DFT results

At the r²SCAN+rVV10 level, AgBiSnS3 (P2_1/m) shows a nearest-neighbour bond length d(Ag–S) of 2.51 Å, a nearest-neighbour bond length d(Bi–S) of 2.68 Å and a nearest-neighbour bond length d(Sn–S) of 2.81 Å. According to r2SCAN, OsGa3 (P4_2/mnm) has a number of 5d electrons per osmium atom in filled states of 7.2, a band center ε_5d − E_VBM of occupied Os states of -2.56 eV, a number of 4s electrons per gallium atom in filled states of 1.1, a band center ε_4s − E_VBM of occupied Ga states of -6.02 eV, a number of 4p electrons per gallium atom in filled states of 1.9 and a band center ε_4p − E_VBM of occupied Ga states of -3.45 eV. According to r2SCAN, PdPtS2 (Pmmm) has an electron effective mass along the c axis of 0.66 m0, an electron effective mass along [010] of 0.83 m0 and an electron effective mass along [100] of 1.2 m0. At the r2SCAN level, V2MnCo9 (P4/mmm) shows an unscreened Drude plasma frequency ħω_p of 3.85 eV, a minimum unscreened ħω_p over polarizations of 3.03 eV, a lowest plasmon excitation energy of 12.11 eV, a LSPR quality factor −ε′/ε″ (λ = 633 nm) of 0.09, a solar energy absorption of an opaque layer of 34 % and a daylight transmission at 10 nm thickness of 15 %.